We ran r2SCAN on aluminum substituting for magnesium adjacent to a magnesium-site vacancy in magnesium monoxide (charge -1, atom: Al with 6 O at 1.90 to 2.07 Å, part of the defect) and found that its QTAIM atomic charge of Al in the ground state is 2.50 e.